formula, space group, case, theory, calculated E_g [eV]
Cu7Zn2Ga2, Imm2, "(010) surface, 5.4 Å film", DFT (LDA), 0.00
(11-20) BaGaGeH surface, "P3m1, No. 156", 6.5 Å thick layer, DFT-r2SCAN, 0.18
RuCuAl4, "P4/nbm, No. 125", -, v2-sregTM, 0.00
(110) MgHfPt2Sb2 surface, "I-42d, No. 122", 4.5 Å thick layer, DFT-HSE06, 0.52
BaAs3, "P2_1/c, No. 14", -, DFT-PBEsol, 0.87
LiInSi2O6 pyroxene, -, -, vdW-DF-C09, 3.72
SrCa3MgIn3, "R3m, No. 160", -, r2SCAN+SOC, 0.00
CdHgMgO3, "Cc, No. 9", -, DFT-r2SCAN, 0.59
RhPt3, Pm-3m, "(111) surface, 4.5 Å film", v2-sregTM, 0.00
(11-20) MgZn4S3Te2 surface, "R3m, No. 160", 6.0 Å thick layer, DFT-HSE06, 3.10
WMo4S5Se5, "Cm, No. 8", "free-standing 2D crystal, 1 layer thick", HSE06+D3(BJ), 2.04
Sr2Bi2O2Te3, C2/m, "(010) surface, 6.4 Å film", DFT-HSE06, 0.00